At the RPBE on r²SCAN+rVV10 geometries level, one zinc atom on an unsupported hexagonal BN monolayer with a 21.8° tilt boundary of five- and seven-membered rings, with N-N bonds (remark: the same calculation in r2SCAN+rVV10 missed its lab check) shows an Eb at the lowest-energy site, relative to the free atom (positive = bound) of -0.12 eV, a ΔETS for atom permeation, referenced to the gas-phase atom of 3.27 eV, a most favorable site energy, adatom on the perfect sheet as reference of 0.02 eV and an energy relative to an adatom on the pristine sheet at the transition state for passing through of 3.17 eV.

At the r²SCAN+rVV10 level, one Ni atom on free-standing pristine monolayer 1H-WSe2, at 2% biaxial tension (remark: this method missed its lab check) shows an Eb at the lowest-energy site, relative to the free atom (positive = bound) of 2.97 eV, a ΔETS for atom permeation, referenced to the gas-phase atom of -1.86 eV, an energy relative to bulk Ni at its deepest site of 1.88 eV and a formation energy of the pass-through transition state, referenced to bulk Ni of 2.99 eV.

According to RPBE on r²SCAN+rVV10 geometries, single Li atom on free-standing ML 1H-WS2 with one empty S column (remark: the same calculation in r2SCAN+rVV10 missed its lab check) has an Eb at the lowest-energy site, relative to the free atom (positive = bound) of 1.95 eV and a most favorable site energy, adatom on the perfect sheet as reference of -1.01 eV.

At the RPBE on rescaled r²SCAN geometries level, the Ti-Ti pair (Ti on Al's site) in intermetallic CuAl2 [I4/mcm] (structure: θ phase, supercell: 96 sites, pair distance: 2.92 Å, site-to-site distance: 2.85 Å, shared host neighbors: 2) (remark: not checked against measurements) shows an Eb (positive if bound) of 0.123 eV.